First-principles data

amorphous Si3N4 with 4.3 NH2 and 4.3 NH per nm², reaction C4H11O3Si* + H* → C4H10 + H2O3Si* at a full inhibitor layer of butyltrihydroxysilane (bound by Si(nBu)(OH)3 + NH2* → SiC4H11O3* + NH3; 3.4 per nm²), 1.16 nm² cell / r2SCAN+rVV10 (remark: one patch of a glass that a learned potential made; the slab has a lower form) / H-C distance at the transition state (a bond that the reaction forms) 1.44 Å / Si-C distance at the transition state (a bond that the reaction breaks) 2.26 Å / N-H distance at the transition state (a bond that the reaction breaks) 1.28 Å / lower bound on the transition state's imaginary frequency 1361 cm-1 / zero-point correction to the activation barrier -0.12 eV
gaseous Co(NMe2), name: (dimethylamido)cobalt / B2GP-PLYP-D3(BJ)//ωB97X-D3(BJ) (remark: a ground state's spin is unsure) / electronic energy of the quintet relative to the triplet -0.04 eV
alpha-Ga2O3 [R-3c], P on O's site, charge -1, no free-carrier scattering, averaged over directions / r2SCAN + T-matrix and Boltzmann transport (remark: this method missed its lab check on dopants that give free carriers; the defect's scattering is probably a little low) / lattice thermal conductivity at 300 K (1e17 defects/cm³) 16.3 W/(m K) / lattice thermal conductivity at 300 K (1e18 defects/cm³) 16.3 W/(m K) / lattice thermal conductivity at 300 K (1e19 defects/cm³) 15.8 W/(m K) / lattice thermal conductivity at 300 K (1e20 defects/cm³) 12.7 W/(m K) / lattice thermal conductivity at 300 K (1e21 defects/cm³) 6.88 W/(m K)
amorphous phase of InGaZnO4 (270 K/ps quench), O atom (bonded to 3 Ga at 1.83 to 1.95 Å), undefected host, quenched structure no. 5 / r2SCAN with semicore states (remark: such values missed their lab check; a learned potential made the glass) / quadrupole coupling C_Q of ¹⁷O 3.62 MHz
single gas-phase pair of neutral V and Re atoms, lowest-lying electronic state obtained / scalar-relativistic r2SCAN / highest occupied orbital energy (1.3 Å apart) -3.82 eV / highest occupied orbital energy (1.4 Å apart) -3.99 eV / highest occupied orbital energy (1.5 Å apart) -4.23 eV / highest occupied orbital energy (1.6 Å apart) -4.50 eV / highest occupied orbital energy (1.8 Å apart) -4.06 eV
gas-phase electron-impact dissociative ionization e + TeOF3 → TeF3⁺ + O + 2e / CCSD(T)//ωB97X-D3(BJ) (remark: not checked against measurements) / thermochemical threshold energy at 0 K 11.31 eV
the aqueous cleavage of the Al-O bond of Al(OH)2(H2O)-OSi(OH)3 (a cluster model of a silicate of Al) by NH2OH (by its O), 3 further explicit waters, etchant at 1 mol/L, a path on which the metal first binds the new group / PBE0-D3(BJ)/SMD//B3LYP-D4 (remark: this method missed its lab check; includes the metal's uptake of water; the metal may hold too few waters; forms with a further bridge, which can be much lower, were left out) / Gibbs energy of the product complex relative to the separated reactants (25 °C) -17.5 kJ/mol
the reaction Ti(CH3)Cl3* → Ti(CH3)Cl2* + Cl* on Si-terminated C54-TiSi2(111) / RPBE//rev-vdW-DF2 / activation barrier from the adsorbed reactant 0.89 eV / energy of the transition state relative to the gas-phase reactant 0.98 eV
gaseous Mo(CO)2(PH3)⁻, doublet, anion of: dicarbonyl(phosphine)molybdenum / ωB97X-D3(BJ) / Hirshfeld charge on the Mo atom -0.22 e / Hirshfeld charge on each carbonyl ligand -0.37 e / Hirshfeld charge on the phosphine ligand -0.05 e / Hirshfeld spin population on the Mo atom 0.93 / Hirshfeld spin population on each carbonyl ligand 0.01 / Hirshfeld spin population on the phosphine ligand 0.04
aqueous C3H5N2⁺, singlet, protonated at ring N ×2; ligand, in any protonation state: imidazole / ωB97M-V/SMD//B3LYP-D4 with no outer waters / HOMO energy -9.992 eV / LUMO energy (may be a diffuse state) 1.126 eV / continuum solvation energy -263.1 kJ/mol / dipole moment (about the center of mass) 2.12 D
clean W(110) surface, reaction [C5H7O2]* + Mo(NtBu)2(NMe2)2 → NMe2* + [C5H7O2]Mo(NtBu)2(NMe2)* (Mo(NtBu)2(NMe2)2 = bis(tert-butylimido)bis(dimethylamido)molybdenum) at a full inhibitor layer of acetylacetone (enol) (bound by Hacac → C5H7O2* + ½ H2; 2.7 per nm²), 1.48 nm² periodic slab model / optB88-vdW//r2SCAN+rVV10 (remark: not checked against measurements; a higher saddle may lie on the way) / transition-state energy (relative to the separated reactants) 2.85 eV / activation barrier (from the adsorbed state) 3.93 eV
the reaction CH3C(CH3)C(CH3)CH3* → CH3C(CH2)C(CH3)CH3* + H* on Al-terminated RuAl(100) / RPBE//rev-vdW-DF2 / energy of the transition state relative to the gas-phase reactant 1.55 eV